{"formula": "Al3CuSc3Si2", "sg": "P-62m", "xc": "r²SCAN", "spectral reflectance R(λ) at 450 nm [%]": 53, "spectral reflectance R(λ) at 550 nm [%]": 55, "spectral reflectance R(λ) at 633 nm [%]": 55, "spectral reflectance R(λ) at 650 nm [%]": 54}
{"formula": "Ca4In3Si", "sg": "Pmm2", "xc": "r²SCAN", "spectral reflectance R(λ) at 450 nm [%]": 44, "spectral reflectance R(λ) at 550 nm [%]": 53, "spectral reflectance R(λ) at 633 nm [%]": 53, "spectral reflectance R(λ) at 650 nm [%]": 54}
{"formula": "LaPd2Sn", "sg": "Pnma", "xc": "r²SCAN", "spectral reflectance R(λ) at 450 nm [%]": 47, "spectral reflectance R(λ) at 550 nm [%]": 52, "spectral reflectance R(λ) at 633 nm [%]": 56, "spectral reflectance R(λ) at 650 nm [%]": 56}
{"formula": "Cu2MnIn", "sg": "Fm-3m", "xc": "r²SCAN", "spectral reflectance R(λ) at 450 nm [%]": 37, "spectral reflectance R(λ) at 550 nm [%]": 33, "spectral reflectance R(λ) at 633 nm [%]": 67, "spectral reflectance R(λ) at 650 nm [%]": 70}
{"formula": "L21 Co2GaNb", "xc": "r²SCAN", "spectral reflectance R(λ) at 450 nm [%]": 61, "spectral reflectance R(λ) at 550 nm [%]": 59, "spectral reflectance R(λ) at 633 nm [%]": 53, "spectral reflectance R(λ) at 650 nm [%]": 52}
{"formula": "Al4Au2La3", "sg": "C2/m", "xc": "r²SCAN", "spectral reflectance R(λ) at 450 nm [%]": 51, "spectral reflectance R(λ) at 550 nm [%]": 55, "spectral reflectance R(λ) at 633 nm [%]": 55, "spectral reflectance R(λ) at 650 nm [%]": 55}
{"formula": "Ac2HgO2", "sg": "I4/mmm", "xc": "r²SCAN+rVV10", "spectral reflectance R(λ) at 450 nm [%]": 19, "spectral reflectance R(λ) at 550 nm [%]": 13, "spectral reflectance R(λ) at 633 nm [%]": 29, "spectral reflectance R(λ) at 650 nm [%]": 45}
{"formula": "CGa2NiTi3", "sg": "Fd-3m", "xc": "r²SCAN", "spectral reflectance R(λ) at 450 nm [%]": 44, "spectral reflectance R(λ) at 550 nm [%]": 46, "spectral reflectance R(λ) at 633 nm [%]": 53, "spectral reflectance R(λ) at 650 nm [%]": 54}
{"formula": "B2CRh2U", "sg": "I4/mmm", "xc": "r²SCAN", "spectral reflectance R(λ) at 450 nm [%]": 53, "spectral reflectance R(λ) at 550 nm [%]": 56, "spectral reflectance R(λ) at 633 nm [%]": 56, "spectral reflectance R(λ) at 650 nm [%]": 57}
{"formula": "AlAu4Ga", "sg": "P21/c", "xc": "r²SCAN", "spectral reflectance R(λ) at 450 nm [%]": 67, "spectral reflectance R(λ) at 550 nm [%]": 67, "spectral reflectance R(λ) at 633 nm [%]": 68, "spectral reflectance R(λ) at 650 nm [%]": 69}
{"formula": "Ca2Ag2Si", "sg": "Immm", "xc": "r²SCAN", "spectral reflectance R(λ) at 450 nm [%]": 55, "spectral reflectance R(λ) at 550 nm [%]": 60, "spectral reflectance R(λ) at 633 nm [%]": 62, "spectral reflectance R(λ) at 650 nm [%]": 61}
{"formula": "AgAu3Cu", "sg": "C2/m", "xc": "r²SCAN", "spectral reflectance R(λ) at 450 nm [%]": 53, "spectral reflectance R(λ) at 550 nm [%]": 65, "spectral reflectance R(λ) at 633 nm [%]": 74, "spectral reflectance R(λ) at 650 nm [%]": 76}
{"formula": "C3Si2Ti5 MAX phase", "xc": "r²SCAN", "spectral reflectance R(λ) at 450 nm [%]": 46, "spectral reflectance R(λ) at 550 nm [%]": 49, "spectral reflectance R(λ) at 633 nm [%]": 50, "spectral reflectance R(λ) at 650 nm [%]": 51}
{"formula": "Li4AuTl3", "sg": "P4/mmm", "xc": "r²SCAN", "spectral reflectance R(λ) at 450 nm [%]": 85, "spectral reflectance R(λ) at 550 nm [%]": 80, "spectral reflectance R(λ) at 633 nm [%]": 82, "spectral reflectance R(λ) at 650 nm [%]": 84}
{"formula": "LaMgGa2Al2", "sg": "P-3m1", "xc": "r²SCAN", "spectral reflectance R(λ) at 450 nm [%]": 58, "spectral reflectance R(λ) at 550 nm [%]": 62, "spectral reflectance R(λ) at 633 nm [%]": 64, "spectral reflectance R(λ) at 650 nm [%]": 64}
{"formula": "Hf3CoTe", "sg": "P21/m", "xc": "r²SCAN", "spectral reflectance R(λ) at 450 nm [%]": 49, "spectral reflectance R(λ) at 550 nm [%]": 50, "spectral reflectance R(λ) at 633 nm [%]": 50, "spectral reflectance R(λ) at 650 nm [%]": 50}
{"formula": "Sb2ScZr2", "sg": "P4/mbm", "xc": "r²SCAN", "spectral reflectance R(λ) at 450 nm [%]": 44, "spectral reflectance R(λ) at 550 nm [%]": 46, "spectral reflectance R(λ) at 633 nm [%]": 52, "spectral reflectance R(λ) at 650 nm [%]": 52}
{"formula": "PrZnGa", "sg": "P63/mmc", "xc": "r²SCAN", "spectral reflectance R(λ) at 450 nm [%]": 36, "spectral reflectance R(λ) at 550 nm [%]": 42, "spectral reflectance R(λ) at 633 nm [%]": 46, "spectral reflectance R(λ) at 650 nm [%]": 47}
{"formula": "PScY", "sg": "I4/mmm", "xc": "r²SCAN", "spectral reflectance R(λ) at 450 nm [%]": 34, "spectral reflectance R(λ) at 550 nm [%]": 34, "spectral reflectance R(λ) at 633 nm [%]": 38, "spectral reflectance R(λ) at 650 nm [%]": 38}
{"formula": "Au2RhZn2", "sg": "Cmmm", "xc": "r²SCAN", "spectral reflectance R(λ) at 450 nm [%]": 50, "spectral reflectance R(λ) at 550 nm [%]": 59, "spectral reflectance R(λ) at 633 nm [%]": 66, "spectral reflectance R(λ) at 650 nm [%]": 67}
{"formula": "Cu5HfPd6", "sg": "Cmmm", "xc": "r²SCAN", "spectral reflectance R(λ) at 450 nm [%]": 60, "spectral reflectance R(λ) at 550 nm [%]": 57, "spectral reflectance R(λ) at 633 nm [%]": 58, "spectral reflectance R(λ) at 650 nm [%]": 59}
{"formula": "EuIn2Ni", "sg": "Cmcm", "xc": "r²SCAN", "spectral reflectance R(λ) at 450 nm [%]": 50, "spectral reflectance R(λ) at 550 nm [%]": 50, "spectral reflectance R(λ) at 633 nm [%]": 49, "spectral reflectance R(λ) at 650 nm [%]": 49}
{"formula": "La3Rh2Y2", "sg": "C2/m", "xc": "r²SCAN", "spectral reflectance R(λ) at 450 nm [%]": 48, "spectral reflectance R(λ) at 550 nm [%]": 52, "spectral reflectance R(λ) at 633 nm [%]": 54, "spectral reflectance R(λ) at 650 nm [%]": 55}
{"formula": "Ba2InTl", "sg": "Amm2", "xc": "r²SCAN", "spectral reflectance R(λ) at 450 nm [%]": 57, "spectral reflectance R(λ) at 550 nm [%]": 57, "spectral reflectance R(λ) at 633 nm [%]": 55, "spectral reflectance R(λ) at 650 nm [%]": 54}
{"formula": "Co2VGa", "sg": "Fm-3m", "xc": "r²SCAN", "spectral reflectance R(λ) at 450 nm [%]": 63, "spectral reflectance R(λ) at 550 nm [%]": 64, "spectral reflectance R(λ) at 633 nm [%]": 65, "spectral reflectance R(λ) at 650 nm [%]": 63}
{"formula": "InNd2Ni2", "sg": "P4/mbm", "xc": "r²SCAN", "spectral reflectance R(λ) at 450 nm [%]": 55, "spectral reflectance R(λ) at 550 nm [%]": 58, "spectral reflectance R(λ) at 633 nm [%]": 56, "spectral reflectance R(λ) at 650 nm [%]": 57}
{"formula": "Nb2TaW", "sg": "F-43m", "xc": "r²SCAN", "spectral reflectance R(λ) at 450 nm [%]": 52, "spectral reflectance R(λ) at 550 nm [%]": 52, "spectral reflectance R(λ) at 633 nm [%]": 54, "spectral reflectance R(λ) at 650 nm [%]": 55}
{"formula": "AgZn2", "sg": "Fd-3m", "xc": "r²SCAN", "spectral reflectance R(λ) at 450 nm [%]": 69, "spectral reflectance R(λ) at 550 nm [%]": 68, "spectral reflectance R(λ) at 633 nm [%]": 67, "spectral reflectance R(λ) at 650 nm [%]": 66}
{"formula": "CuNiPd4", "sg": "P4/mmm", "xc": "r²SCAN", "spectral reflectance R(λ) at 450 nm [%]": 61, "spectral reflectance R(λ) at 550 nm [%]": 68, "spectral reflectance R(λ) at 633 nm [%]": 71, "spectral reflectance R(λ) at 650 nm [%]": 72}
{"formula": "BLaNi3Pd", "sg": "P6/mmm", "xc": "r²SCAN", "spectral reflectance R(λ) at 450 nm [%]": 52, "spectral reflectance R(λ) at 550 nm [%]": 58, "spectral reflectance R(λ) at 633 nm [%]": 53, "spectral reflectance R(λ) at 650 nm [%]": 52}
{"formula": "Cu2Pd5Y3", "sg": "P4/mbm", "xc": "r²SCAN", "spectral reflectance R(λ) at 450 nm [%]": 46, "spectral reflectance R(λ) at 550 nm [%]": 55, "spectral reflectance R(λ) at 633 nm [%]": 58, "spectral reflectance R(λ) at 650 nm [%]": 59}
{"formula": "LaNiSb3", "sg": "Pbcm", "xc": "r²SCAN", "spectral reflectance R(λ) at 450 nm [%]": 47, "spectral reflectance R(λ) at 550 nm [%]": 51, "spectral reflectance R(λ) at 633 nm [%]": 53, "spectral reflectance R(λ) at 650 nm [%]": 54}